Calculated properties

At the r²SCAN molecular dynamics level, the recoil ejection of SiCl from the surface of Si(100)-(2×1), with one OH and one H on each dimer, and every OH on the same side of the row, then modified (OH replaced by Cl: 3.4 per nm²) (kick along the outward normal to the group SiCl as a whole, which has 3 Si-Si bonds to the surface and whose Si lies 1.95 Å below the highest atom, 1.18 nm² cell at 0 K, one trajectory after a recoil of 10.19 eV) shows a surface-normal KE of SiCl at 9.44 fs of 9.20 eV, a surface-normal KE of SiCl at 19.54 fs of 7.02 eV, a surface-normal KE of SiCl at 32.53 fs of 4.48 eV, a surface-normal KE of SiCl at 47.57 fs of 3.07 eV, a surface-normal KE of SiCl at 65.17 fs of 2.24 eV and a surface-normal KE of SiCl at 84.97 fs of 1.54 eV.